| formula | theory | remark | result |
|---|---|---|---|
| Pt(111)/Mg₄Ta₂O₉(0001) interface | r2SCAN+rVV10 | this method failed a lab check: work of separation | separation work 0.92 J m-2 |
| LuMg(100)/Cu₂HgSiS₄(010) interface | r2SCAN+rVV10 | this method failed a lab check: work of separation | separation work 3.44 J m-2 |
| Pt₂Si(100)/NiO(100) interface | r2SCAN+rVV10 | this method failed a lab check: work of separation | separation work 1.51 J m-2 |
| KLaTe₂(101̄4)/LaP(100) interface | r2SCAN+rVV10 | - | separation work 0.56 J m-2; minimum interfacial distance 3.15 Å; dipole potential step across the interface 0.25 eV |
| PtIn₂(111)/ScPt₃(110) interface | r2SCAN+rVV10 | - | separation work 3.31 J m-2; minimum interfacial distance 2.65 Å; CPD -0.60 eV |
| AuZn(100)/BaHCl(001) interface | r2SCAN+rVV10 | this method failed a lab check: work of separation | separation work 0.52 J m-2 |
| SrMg₂Bi₂(0001)/LaCuOS(101) interface | r2SCAN+rVV10 | - | separation work 0.98 J m-2; minimum interfacial distance 1.99 Å; dipole potential step across the interface -0.07 eV |
| interface between Cr(110) and NiGe(011) | r2SCAN+rVV10 | - | ideal work of separation (W_sep) 3.30 J m-2; work of adhesion (limited to the metal's work of cohesion) 3.30 J m-2; equilibrium wetting angle θeq 87 °; equilibrium interface separation deq 1.91 Å |
| I4/mcm CoSn2(110) on Pm-3m PrCd(100) | r2SCAN+rVV10 | - | separation work 2.73 J m-2; minimum interfacial distance 2.91 Å; CPD 1.58 eV |
| TiN(100)/RbSmO₂(0001) interface | r2SCAN+rVV10 | this method failed a lab check: work of separation | separation work 0.25 J m-2 |
| HoS(100)/SrBi₂Ta₂O₉(100) interface | r2SCAN+rVV10 | this method failed a lab check: work of separation | separation work 2.71 J m-2 |
| Sb₂Se₃(100)/MgAl₂O₄(110) interface | r2SCAN+rVV10 | - | separation work 0.58 J m-2; minimum interfacial distance 2.20 Å; dipole potential step across the interface -0.27 eV |